Simulation summary

compound & functional & remark & shortest Fe–S bond length, charge state +1 [Å] & Bader charge on Fe (q = +1) [e] & shortest Fe–S bond length, charge state 0 [Å] & Bader charge on Fe (q = 0) [e] & M$_{tot}$ (spin only, q = -1) [μ_B] & shortest Fe–S bond length, charge state -1 [Å] \\
\hline
Fe_W point defect in suspended monolayer 2H-WS$_2$ & HSE06 & such sites, shapes and spins missed their lab check & 2.32 & 0.96 & 2.43 & 1.12 & 3 & 2.43 \\